Simulation summary

Task: estimate the r2SCAN result for Gd(OH)S (Pnma).
Answer: mass per unit volume 6.01 g/cm^3, decomposition energy (negative if stable) 35 meV per atom and E_coh 5.23 eV per atom

Q: What does r2SCAN give for Ca₁₂V₇TcO₃₂ (P1)?
A: The mass per unit volume is 3.62 g/cm^3, the decomposition energy (negative if stable) is 7 meV per atom and the E_coh is 5.98 eV per atom.

As measured, Tl2HgSiTe4 (I-42m) has a density of 7.687 g/cm³ (tetragonal, X-ray density).
Q: What does r2SCAN+rVV10 give for Tl₂HgSiTe₄ (I-42m)?
A: The mass per unit volume is 7.58 g/cm^3, the decomposition energy (negative if stable) is -19 meV per atom and the E_coh is 2.79 eV per atom.

Task: estimate the r2SCAN result for LaGaOS2 (Pbcm).
Answer: mass per unit volume 5.16 g/cm^3, decomposition energy (negative if stable) 13 meV per atom and E_coh 5.26 eV per atom

Q: What does r2SCAN+U give for Nd8Cr7SbO24 (P-1)?
A: The mass per unit volume is 6.97 g/cm^3.

Task: estimate the r2SCAN+U result for YMoF6 (R-3).
Answer: mass per unit volume 3.47 g/cm^3 and decomposition energy (negative if stable) 53 meV per atom

Task: estimate the r2SCAN result for Pb₂Lu₂O₇ (Fd-3m).
Answer: mass per unit volume 9.89 g/cm^3, decomposition energy (negative if stable) 53 meV per atom and E_coh 5.36 eV per atom

Q: What does r2SCAN+rVV10 give for YRh₂ (P6₃/mmc)?
A: The mass per unit volume is 9.37 g/cm^3, the decomposition energy (negative if stable) is 35 meV per atom, the E_coh is 6.06 eV per atom and the total DOS at the Fermi energy is 0.57 per eV per atom.

Task: estimate the r2SCAN result for Gd₂AsO₅ (P4/n).
Answer: mass per unit volume 7.60 g/cm^3, decomposition energy (negative if stable) 41 meV per atom and E_coh 6.04 eV per atom

Task: estimate the r2SCAN result for AcPdSi₃ (I4mm).
Answer: mass per unit volume 7.18 g/cm^3, decomposition energy (negative if stable) -8 meV per atom, E_coh 5.00 eV per atom and total DOS at the Fermi energy 0.23 per eV per atom

Task: estimate the r2SCAN+rVV10 result for NiSi₃P₄ (I-42m).
Answer: mass per unit volume 3.22 g/cm^3, decomposition energy (negative if stable) -18 meV per atom and E_coh 4.50 eV per atom

Task: estimate the r2SCAN+rVV10 result for MoIn₁₅As₁₆ (Fmm2).
Answer: mass per unit volume 5.60 g/cm^3, decomposition energy (negative if stable) 78 meV per atom, E_coh 3.24 eV per atom and total DOS at the Fermi energy 0.10 per eV per atom